{"compound": "Lu₁₅O₄₈PbTcW₇", "space_group": "P1, triclinic", "method": "r²SCANh", "remark": "the magnetic order is undecided", "maximum magnetic moment on an individual atom [μ_B]": 0.97}
{"compound": "Ti3VReNiO", "space_group": "I41md", "method": "DFT-r2SCAN", "remark": "the magnetic order is undecided", "maximum magnetic moment on an individual atom [μ_B]": 0.40, "volume magnetization μ0M [T]": 0.11, "magnitude of the spin polarization at the Fermi level [%]": 11, "magnetic energy difference ΔE = E_other − EFM (lowest-energy other order) [meV per magnetic atom]": 1}
{"compound": "Ba₂Ir", "space_group": "P3̄m1, trigonal", "method": "r²SCAN+rVV10", "remark": "the magnetic order is undecided", "maximum magnetic moment on an individual atom [μ_B]": 0.01, "volume magnetization μ0M [T]": 0.01, "magnitude of the spin polarization at the Fermi level [%]": 1}
{"compound": "Ba3ScTi2O9", "space_group": "Cmcm", "method": "DFT-r2SCAN", "maximum magnetic moment on an individual atom [μ_B]": 0.44, "volume magnetization μ0M [T]": 0.00, "magnetic energy difference ΔE = E_other − EFM (lowest-energy other order) [meV per magnetic atom]": -2.5}
{"compound": "Bi₁₀MnTe₇", "space_group": "P3̄m1, trigonal", "method": "r²SCAN+U+rVV10", "maximum magnetic moment on an individual atom [μ_B]": 4.61, "volume magnetization μ0M [T]": 0.00, "magnitude of the spin polarization at the Fermi level [%]": 0.00, "magnetic energy difference ΔE = E_other − EFM (lowest-energy other order) [meV per magnetic atom]": -5}
{"compound": "K2VMo7S16", "space_group": "P1", "method": "DFT-r2SCAN", "maximum magnetic moment on an individual atom [μ_B]": 0.60, "volume magnetization μ0M [T]": 0.00, "magnetic energy difference ΔE = E_other − EFM (lowest-energy other order) [meV per magnetic atom]": -3}
{"compound": "Co₃MnSi₄", "space_group": "R3, rhombohedral", "method": "DFT-r2SCAN", "maximum magnetic moment on an individual atom [μ_B]": 0.60, "volume magnetization μ0M [T]": 0.27, "magnitude of the spin polarization at the Fermi level [%]": 40, "magnetic energy difference ΔE = E_other − EFM (lowest-energy other order) [meV per magnetic atom]": 27}
{"compound": "GdCu18In9Ga8O36", "space_group": "P-3m1", "method": "r²SCANh", "remark": "the magnetic order is undecided", "maximum magnetic moment on an individual atom [μ_B]": 6.87, "volume magnetization μ0M [T]": 0.09}
{"compound": "Cs₄Nb₂₀S₄₁", "space_group": "R3m, rhombohedral", "method": "r²SCAN+rVV10", "maximum magnetic moment on an individual atom [μ_B]": 0.35, "volume magnetization μ0M [T]": 0.01, "magnitude of the spin polarization at the Fermi level [%]": 6, "magnetic energy difference ΔE = E_other − EFM (lowest-energy other order) [meV per magnetic atom]": -14}
{"compound": "MnNi₅O₆", "space_group": "P3̄m1, trigonal", "method": "r²SCAN+U", "maximum magnetic moment on an individual atom [μ_B]": 4.18, "volume magnetization μ0M [T]": 0.00, "magnetic energy difference ΔE = E_other − EFM (lowest-energy other order) [meV per magnetic atom]": -106}
{"compound": "Ge₃Pu₄", "space_group": "I4̄3d, cubic", "method": "DFT-r2SCAN", "maximum magnetic moment on an individual atom [μ_B]": 4.83, "volume magnetization μ0M [T]": 1.38, "magnitude of the spin polarization at the Fermi level [%]": 70, "magnetic energy difference ΔE = E_other − EFM (lowest-energy other order) [meV per magnetic atom]": 44}
{"compound": "CsHf₃Te₃", "space_group": "P6₃/m, hexagonal", "method": "r²SCAN+rVV10", "maximum magnetic moment on an individual atom [μ_B]": 0.93, "volume magnetization μ0M [T]": 0.00, "magnitude of the spin polarization at the Fermi level [%]": 0.00, "magnetic energy difference ΔE = E_other − EFM (lowest-energy other order) [meV per magnetic atom]": -6}
{"compound": "InNi₆Te₂", "space_group": "I4mm, tetragonal", "method": "DFT-r2SCAN", "remark": "the magnetic order is undecided", "maximum magnetic moment on an individual atom [μ_B]": 0.26, "volume magnetization μ0M [T]": 0.00, "magnitude of the spin polarization at the Fermi level [%]": 0.00, "magnetic energy difference ΔE = E_other − EFM (lowest-energy other order) [meV per magnetic atom]": 0.0}
{"compound": "Bi₂Fe", "space_group": "I4/mcm, tetragonal", "method": "DFT-r2SCAN", "maximum magnetic moment on an individual atom [μ_B]": 2.98, "volume magnetization μ0M [T]": 0.00, "magnitude of the spin polarization at the Fermi level [%]": 0.00, "magnetic energy difference ΔE = E_other − EFM (lowest-energy other order) [meV per magnetic atom]": -16}
{"compound": "In₂La", "space_group": "Imma, orthorhombic", "method": "DFT-r2SCAN", "maximum magnetic moment on an individual atom [μ_B]": 0.16, "volume magnetization μ0M [T]": 0.05, "magnitude of the spin polarization at the Fermi level [%]": 3, "magnetic energy difference ΔE = E_other − EFM (lowest-energy other order) [meV per magnetic atom]": 17}
{"compound": "GaO₁₆Sn₁₁Sr₄", "space_group": "P1, triclinic", "method": "DFT-HSE06", "remark": "the magnetic order is undecided", "maximum magnetic moment on an individual atom [μ_B]": 0.08, "volume magnetization μ0M [T]": 0.02}